Simulation summary

full-Heusler Ni2VSn / SevenNet-l3i5 (machine-learned potential) / formation energy from the elements: -0.1 eV per atom
Zr3CrN4 (space group #221) / SevenNet-0 (machine-learned potential) (remark: without LO-TO splitting) / highest-frequency Γ mode without LO–TO splitting: 410 cm⁻¹
Ba2TeSeO6 (space group #6) / PBEsol / volume per atom: 18 Å³ per atom
Pt2Ni2GeSi3 (space group #6), (100)-plane biaxial strain: -2% / MACE-MPA-0 (machine-learned potential) / volume per atom: 14 Å³ per atom
Ta3Mg (space group Pm-3n) / WC / density of states within about 0.2 eV of the Fermi energy: 1.325 states/eV per atom
Sr2NdIn (space group #225) / PET-OMat-S (machine-learned potential) / formation energy from the elements: 0.0 eV per atom
Pt4SiGe5 (space group #44), at the lattice parameters of Sn4SiGe5 / PBE (remark: doubtful: a control may not isolate what it is meant to, or may not be quite as described) / density of states within about 0.2 eV of the Fermi energy: 0.610 states/eV per atom
VGe2Sb (space group #160) / PET-OMat-S (machine-learned potential) / formation energy from the elements: 0.2 eV per atom
AuGa3 (space group #38), ε_biax = +4.5% in the (001) plane, all other strains zero / PBEsol / mean NN distance: 2.727 Å / shortest Ga–X distance (X in the first shell): 2.710 Å / distance from Ga to its farthest first-shell neighbor: 3.286 Å
CsHgSb (space group #194) / SevenNet-l3i5+D3(BJ) (machine-learned potential) / lowest zone-center optical phonon frequency (negative if imaginary): 23.77 cm⁻¹
SnMoS4 (space group #187) / PBEsol (remark: doubtful: the gap is so narrow that the bands may be crossed or inverted) / computed minimum vertical band gap: 1.129 eV
PtTe2, 2D sheet / PW91 / ionisation energy: 4.8 eV
CuAl (space group #187), uniaxial [0001] strain of -1.5% / EAM (force field) / lowest zone-center optical phonon frequency (negative if imaginary): 160.6 cm⁻¹
SrHfCo2Ga10 (space group #47) / r2SCAN / density of states within about 0.4 eV of the Fermi energy: 0.277 states/eV per atom
InGaAlAs3 (space group #156) / PBEsol (remark: without LO-TO splitting) / highest-frequency Γ mode without LO–TO splitting: 354 cm⁻¹
Te (space group #65) / HSE06 / computed bandgap energy: 0.0 eV [measured: Te (trigonal): band gap 0.33 eV (thermal gap)]